a-SiO₂ terminated by OH at an areal density of 4.1 nm⁻², band of the bend of OH bonded to Si (mixed with the motion of the slab's own bonds; the 3rd highest in wavenumber of 3 such; 2 modes per cell) at the reacting site after the step O-H* + O-MoOCl3* → (O)2MoOCl2* + HCl (earlier: MoOCl4 binds at O-H and loses Cl as HCl), lateral cell size 1.5 nm² | PBEsol (remark: not checked against measurements; one small patch, and a learned potential made the glass; another conformer than in r2SCAN+rVV10; the product may have lower forms) | infrared intensity per cell for polarization perpendicular to the surface 52 km/mol